Computed values

LaRuZn (space group P-62m) was studied in r2SCAN, where its formation energy equals -0.3 eV per atom.
Within r2SCAN, YCo3B2 (space group #191) is found to have an interband ε2 (0.5 eV) of 51, an interband ε2 (0.75 eV) of 37, an interband ε2 (1 eV) of 31, an interband ε2 (1.25 eV) of 31, an interband ε2 (1.5 eV) of 29 and an interband ε2 (2 eV) of 20.
C14H8Mn2N12W (space group P-1) was studied in r2SCAN+rVV10, where its bulk modulus equals 21 GPa.
Within r2SCAN, Ac6NpO12 (space group #148) is found to have a distance to the next valence band of its spin of 0.31 eV and a distance to the valence top of the other spin of 0.33 eV.
Within r2SCAN+rVV10, C12H8FeN4S2 (space group #15) is found to have a bulk over shear modulus of 2.05, a longitudinal sound speed of 4.92 km/s, a transverse sound speed of 2.68 km/s, a mean sound speed of 2.99 km/s, a Debye temperature of 396 K and a minimum lattice thermal conductivity of 1.1 W/(m K).
Fe3CoNi6 (space group #11) was studied in r2SCAN, where its field gradient Vzz (Co) equals 0.85 ×10²¹ V/m², its field gradient's asymmetry (Co) equals 0.53, its quadrupole coupling size (Co) equals 8.60 MHz and its highest NQR line (Co) equals 1.79 MHz.
MgNiIrGa (space group F-43m) was studied in r2SCAN, where its calculated band gap with spin-orbit coupling equals 0.00 eV.
Within r2SCAN+U, Cd2Mn(PO4)2 (space group #2) is found to have a magnetic moment of 0.4 μB per atom.
CsSrRhO3 (space group #12) was studied in HSE06, where its calculated band gap equals 0.0 eV.
SrAg6In4 (space group #174) was studied in r2SCAN, where its permittivity at 633 nm (ε1) equals -14 and its permittivity at 633 nm (ε2) equals 9.8.
K4TlLa3S8 (space group #166) was studied in r2SCAN+rVV10, where its hole mass (in the ab plane) equals 1.8 m_e and its hole mass (along c) equals 6.4 m_e.
Within HSE06, CsCrP2Se3S4 (space group #5) is found to have a calculated least direct gap of 2.83 eV.